Computed values

tetragonal BaTiO3 [P4mm] by HSE06 hybrid DFT => calculated energy band gap 3.33 eV [expt.: band gap = 3.2 eV (undoped)]
rhombohedral CeSnO4 [R-3m], (1+1) SL by rev-vdW-DF2 => average volume per atom 12.8 Å3/atom
monoclinic TaTiCo2Pt2Al2 [P2/m], (2+2) SL by MACE-MPA-0 (machine-learned potential) => ΔHf -0.58 eV per atom
hexagonal NbTaAl [P63/mmc] by r2SCAN meta-GGA => ΔHf -0.22 eV per atom
trigonal SrCaAg2AsP [P-3m1], (2+2) SL by r2SCAN meta-GGA => hole effective mass (harmonic mean over directions) 0.066 m_0, G_VRH 36.27 GPa, Young's modulus (Voigt–Reuss–Hill average) 90.90 GPa, stiffness matrix element C11 142.5 GPa, stiffness matrix element C12 57.21 GPa, stiffness matrix element C13 28.08 GPa
monoclinic CaCuAuSn2 [P2/m], (1+1) SL by optB88-vdW (remark: doubtful: it includes the strain energy of another functional's geometry) => ΔHf -0.33 eV per atom
monoclinic Hf2ZrTiN2 [Pm], (1+1) SL by DFT-LDA => N(E) within ~0.4 eV of EF 0.767 states/eV per atom
tetragonal CaPd2SiP [I4mm] by HSE06 hybrid DFT (remark: doubtful: it includes the strain energy of another functional's geometry) => ΔHf -0.95 eV per atom